DFT results

Within HSE06 on r2SCAN geometries, an O atom (bonded to 4 In; 3.09 Å from the defect) at interstitial H (charge +1; as a hydroxyl; nearest metals In at 2.6 Å, In at 2.6 Å, In at 2.7 Å, Zn at 2.8 Å and Zn at 2.9 Å) in amorphous In-Zn-O with In:Zn = 2:1 (remark: such values missed their lab check; a learned potential made the glass) is found to have a C_Q(¹⁷O) of 2.97 MHz. Within r2SCAN with semicore states, an O atom (bonded to 1 In and 3 Zn at 1.94 to 2.17 Å) in amorphous In-Zn-O with In:Zn = 1:2 (defect-free, melt-quenched sample 4) (remark: such values missed their lab check; a learned potential made the glass) is found to have a C_Q(¹⁷O) of 2.87 MHz. Within r²SCAN, an O atom (bonded to 1 In and 2 Ga; 3.21 Å from the defect) at interstitial H (charge +1; as a hydroxyl; nearest metals Zn at 2.3 Å, Zn at 2.5 Å, Zn at 2.8 Å, Ga at 3.1 Å and Zn at 3.1 Å) in amorphous InGaZnO_x (In/Ga/Zn molar ratio 3/1/2) (remark: such values missed their lab check; a learned potential made the glass) is found to have a C_Q(¹⁷O) of 5.74 MHz and an electric-field-gradient (EFG) asymmetry η of 0.28. An O atom (bonded to 2 In and 1 Ga at 1.83 to 2.21 Å) in amorphous In-Ga-Zn oxide (In:Ga:Zn = 2:3:1) (defect-free, quenched sample 3) was studied in LAK on r2SCAN geometries (remark: such values missed their lab check; a learned potential made the glass), where its C_Q(¹⁷O) equals -3.80 MHz. Within r²SCAN, an O atom (bonded to 3 In and 1 Zn; 3.25 Å from the defect) at an O vacancy (charge 0; the missing O was bonded to 2 In, 1 Ga and 1 Zn; nearest metals Ga at 2.2 Å, Zn at 2.2 Å, In at 2.3 Å, In at 2.6 Å and In at 3.0 Å) in amorphous InGaZnO_x (In/Ga/Zn molar ratio 2/1/1) (remark: such values missed their lab check; a learned potential made the glass; includes a lasting rearrangement of the glass) is found to have a C_Q(¹⁷O) of 1.81 MHz and an electric-field-gradient (EFG) asymmetry η of 0.43. Within r²SCAN, an O atom (bonded to 4 In; 2.82 Å from the defect) at an O vacancy holding one H (charge +1; as H on metal; the missing O was bonded to 2 In and 1 Ga; nearest metals Ga at 1.7 Å, In at 2.4 Å, In at 2.6 Å, In at 3.3 Å and In at 3.6 Å) in amorphous InGaZnO_x (In/Ga/Zn molar ratio 4/1/1) (remark: such values missed their lab check; a learned potential made the glass) is found to have a C_Q(¹⁷O) of -2.28 MHz and an electric-field-gradient (EFG) asymmetry η of 0.72. An O atom (bonded to 2 Ga and 1 Zn at 1.80 to 1.97 Å) in amorphous InGaZnO_x (In/Ga/Zn molar ratio 1/2/1) (defect-free, melt-quenched sample 8) was studied in LAK on r2SCAN geometries (remark: such values missed their lab check; a learned potential made the glass), where its C_Q(¹⁷O) equals 5.17 MHz. An O atom (bonded to 3 In at 2.02 to 2.11 Å) in amorphous InGaZnO_x (In/Ga/Zn molar ratio 3/1/1) (defect-free, melt-quenched sample 7) was studied in LAK on r2SCAN geometries (remark: such values missed their lab check; a learned potential made the glass), where its C_Q(¹⁷O) equals 4.55 MHz. Within LAK on r2SCAN geometries, an O atom (bonded to 3 Ga; to 2 Ga without the defect; 3.86 Å from the defect) at interstitial H (charge -1; as a hydroxyl; nearest metals Ga at 2.3 Å, Ga at 2.7 Å, Ga at 2.7 Å, Ga at 2.7 Å and In at 2.8 Å) in amorphous In-Ga-O with In:Ga = 1:5 (remark: such values missed their lab check; a learned potential made the glass; metals trap two of the electrons, and in HSE06 such forms are almost never as stable as charge +1; includes a lasting rearrangement of the glass) is found to have a C_Q(¹⁷O) of 4.66 MHz. Within HSE06 on r2SCAN geometries, an O atom (bonded to 1 Ga and 3 Zn; 3.38 Å from the defect) at an O vacancy (charge 0; the missing O was bonded to 1 Ga and 3 Zn; nearest metals Ga at 1.5 Å, Zn at 1.6 Å, Zn at 2.7 Å, Zn at 2.8 Å and Zn at 3.1 Å) in amorphous Ga-Zn-O with Ga:Zn = 1:5 (remark: such values missed their lab check; a learned potential made the glass; the sign means little, as η is near 1) is found to have a C_Q(¹⁷O) of 4.31 MHz. Within HSE06 on r2SCAN geometries, an O atom (bonded to 2 In and 1 Ga; 2.83 Å from the defect) at an O vacancy (charge 0; the missing O was bonded to 3 Ga; nearest metals Ga at 1.5 Å, Ga at 1.6 Å, Ga at 2.6 Å, In at 3.1 Å and Ga at 3.4 Å) in amorphous In-Ga oxide (In:Ga = 1:2) (remark: such values missed their lab check; a learned potential made the glass) is found to have a C_Q(¹⁷O) of 5.72 MHz. Within HSE06 on r2SCAN geometries, an O atom (bonded to 1 In and 2 Zn; 3.95 Å from the defect) at two interstitial H from a split H2 (charge 0; as one H on metal and a hydroxyl; the metals nearest to either H are Zn at 1.7 Å, Zn at 1.8 Å, Ga at 2.3 Å, Zn at 2.5 Å and In at 2.7 Å) in amorphous In-Ga-Zn oxide (In:Ga:Zn = 1:3:6) (remark: such values missed their lab check; a learned potential made the glass) is found to have a C_Q(¹⁷O) of 2.01 MHz. An O atom (bonded to 1 Ga and 2 Zn; 2.88 Å from the defect) at an O vacancy (charge 0; the missing O was bonded to 1 Ga and 3 Zn; nearest metals Ga at 1.6 Å, Zn at 1.7 Å, Zn at 1.9 Å, Zn at 2.4 Å and Zn at 3.4 Å) in amorphous InGaZnO_x (In/Ga/Zn molar ratio 2/1/3) was studied in HSE06 on r2SCAN geometries (remark: such values missed their lab check; a learned potential made the glass), where its C_Q(¹⁷O) equals 4.84 MHz. Within LAK on r2SCAN geometries, an O atom (bonded to 1 In, 1 Ga and 1 Zn; 2.91 Å from the defect) at an O vacancy with one H 3.6 Å away (charge -1; as H on metal; the missing O was bonded to 1 Ga and 3 Zn; the metals nearest to the vacant site are Zn at 1.2 Å, Ga at 1.6 Å, Zn at 2.4 Å, Ga at 3.0 Å and Ga at 3.5 Å) in amorphous In-Ga-Zn oxide (In:Ga:Zn = 1:3:2) (remark: such values missed their lab check; a learned potential made the glass; metals trap two of the electrons, and in HSE06 such forms are almost never as stable as charge +1) is found to have a C_Q(¹⁷O) of 6.01 MHz. An O atom (bonded to 3 In and 1 Ga; 3.74 Å from the defect) at an O vacancy (charge +2; the missing O was bonded to 4 In; nearest metals In at 1.8 Å, In at 2.3 Å, In at 2.5 Å, In at 2.8 Å and Ga at 3.5 Å) in amorphous In-Ga oxide (In:Ga = 2:1) was studied in r²SCAN (remark: such values missed their lab check; a learned potential made the glass; includes a lasting rearrangement of the glass), where its C_Q(¹⁷O) equals 3.06 MHz and its electric-field-gradient (EFG) asymmetry η equals 0.69. An O atom (bonded to 2 Ga and 1 Zn at 1.87 to 1.94 Å) in amorphous InGaZnO_x (In/Ga/Zn molar ratio 1/1/2) (defect-free, melt-quenched sample 7) was studied in r2SCAN with semicore states (remark: such values missed their lab check; a learned potential made the glass), where its C_Q(¹⁷O) equals 5.00 MHz.